Q: What does SCAN+rVV10 give for HfTi$_6$SiC$_4$ in P-6m2, hexagonal?
A: The DOS within ~0.4 eV of E$_F$ is 0.439 states/eV per atom.

Q: What does r2SCAN+SOC give for a Bi dopant on an As site (BiAs) in Hf$_2$Ni$_9$As in P4/mmm, tetragonal (1 out of 4)?
A: The DOS within ~0.4 eV of E$_F$ is 0.430 states/eV per atom.

Task: estimate the HSE result for PdAuO$_2$ in P6$_3$/mmc, hexagonal.
Answer: DOS within ~0.4 eV of E$_F$ 0.429 states/eV per atom

Task: estimate the r²SCAN result for a neutral missing Ta atom (VTa) (11-fold site) in a sheet of Ta$_2$Te$_3$ (30 atoms per supercell).
Answer: DOS within ~0.4 eV of E$_F$ 0.377 states/eV per atom

Q: What does HSE give for CaCoCuGe$_2$ in I-4m2, tetragonal (remark: doubtful: the run may have ended in a false, metastable or unconverged electronic or spin state)?
A: The DOS within ~0.4 eV of E$_F$ is 0.295 states/eV per atom, the spin polarisation near the Fermi level is -5.76 % and the largest local magnetic moment (spin contribution) is 1.837 μB.

Q: What does r2SCAN+rVV10 give for F substituting for N in RuN2 in Pnnm (1 in 16)?
A: The DOS within ~0.4 eV of E$_F$ is 0.354 states/eV per atom.

Task: estimate the r2SCAN+SOC result for a neutral missing Ge atom (VGe) in LaIr$_2$GeSi in I4mm, tetragonal (25 atoms per supercell).
Answer: DOS within ~0.4 eV of E$_F$ 0.418 states/eV per atom

Task: estimate the r2SCAN+D3(BJ) result for a neutral missing W atom (VW) (next to 2 S and 4 Se) in TaW$_3$SSe$_7$ in Cm, monoclinic (24 atoms per supercell) (remark: doubtful: the average over energy may be far from the value at the Fermi level itself, and can even change the other way).
Answer: DOS within ~0.4 eV of E$_F$ 0.364 states/eV per atom

Q: What does HSE give for a Hf dopant on an Y site (HfY) (site 1 of 2) in YSi$_3$ in I4/mmm, tetragonal (dopant: Hf, 25%)?
A: The DOS within ~0.4 eV of E$_F$ is 0.353 states/eV per atom.

Q: What does DFT-LDA give for a neutral Ta vacancy in Ti2TaSn in P42/mmc (32-atom cell)?
A: The DOS within ~0.4 eV of E$_F$ is 1.361 states/eV per atom.

Task: estimate the r²SCAN result for a neutral missing Mg atom (VMg) (next to 2 Ag, 5 La, 4 Mg and 1 Rh) in Mg$_4$La$_2$RhAg in Amm2, orthorhombic (32 atoms per supercell).
Answer: DOS within ~0.4 eV of E$_F$ 0.617 states/eV per atom

Q: What does DFT-LDA give for Ba$_2$Pt$_4$NiGe$_3$ in P-4m2, tetragonal?
A: The DOS within ~0.4 eV of E$_F$ is 0.767 states/eV per atom.

Q: What does r²SCAN give for neutral interstitial Cu (Cu$_\text{i}$) in Cu$_6$SnO$_8$ in Fm-3m, cubic (30 atoms per supercell)?
A: The DOS within ~0.4 eV of E$_F$ is 0.476 states/eV per atom.

Q: What does r²SCAN give for a Sn dopant on a Si site (SnSi) (site 2 of 3) in CoSi$_4$ in P3$_1$21, trigonal (1 out of 24)?
A: The DOS within ~0.4 eV of E$_F$ is 0.210 states/eV per atom.

Task: estimate the optB88-vdW result for a neutral missing Ti atom (VTi) (site 2 of 3) in ZrTi$_5$C$_6$ in C2/m, monoclinic (36 atoms per supercell).
Answer: DOS within ~0.4 eV of E$_F$ 0.259 states/eV per atom

Q: What does DFT-LDA give for a vanadium dopant on a Nb site in TaNbC in P3m1, trigonal (dopant: V, 16.7%)?
A: The DOS within ~0.4 eV of E$_F$ is 0.434 states/eV per atom.